Computed values

Compound	Symmetry	System	Method	Result
Al₂NiCo	P4/mmm, tetragonal	-	LDA	electronic density of states near the Fermi level (within about 0.4 eV) 0.575 states/eV per atom; maximum local spin moment 0.000 μB
ordered Hf₀.₂₅Ti₀.₇₅N	Pmmm, orthorhombic	neutral nitrogen vacancy (V_N) (site 2 of 3), 32 atoms per supercell	GGA-PBEsol	electronic density of states near the Fermi level (within about 0.4 eV) 0.396 states/eV per atom
SnGeSi₄	Cm, monoclinic	phosphorus on the silicon site (P_Si) (site 3 of 8), sublattice concentration 1/24	GGA-PBE	electronic density of states near the Fermi level (within about 0.4 eV) 0.111 states/eV per atom
Hf₄CN₃	R3̄m, rhombohedral	-	GGA-PBEsol	electronic density of states near the Fermi level (within about 0.4 eV) 0.240 states/eV per atom
TaScC₂	P6₃/mmc, hexagonal	neutral scandium-on-tantalum antisite (Sc_Ta), 32 atoms per supercell	RPBE	electronic density of states near the Fermi level (within about 0.4 eV) 0.213 states/eV per atom
MoW₂NbSi₈	Cmmm, orthorhombic	-	GGA-PBEsol	electronic density of states near the Fermi level (within about 0.4 eV) 0.235 states/eV per atom; Hill-averaged shear modulus GH 167.3 GPa; Hill Young's modulus EH 399.1 GPa; polycrystalline Poisson's ratio ν (Hill average) 0.193; longitudinal acoustic velocity (polycrystalline average) 7.436 km s⁻¹; S-wave velocity of the polycrystalline material 4.588 km s⁻¹
Al₂CoRh	P4/mmm, tetragonal	nickel on the cobalt site (Ni_Co), doped with 25% nickel	SCAN	electronic density of states near the Fermi level (within about 0.4 eV) 0.271 states/eV per atom; spin polarization ratio near the Fermi energy 34.96 %; M_tot per cell 2.178 μB; maximum local spin moment 0.908 μB
MnP-type palladium monogermanide	-	-	GGA-PBEsol	electronic density of states near the Fermi level (within about 0.4 eV) 0.288 states/eV per atom